{"formula": "Cu2AgZn4", "sg": "C2/m", "xc": "PBEsol", "density of electronic states g(E) within roughly 0.4 eV on either side of the Fermi level [states/eV per atom]": 0.240}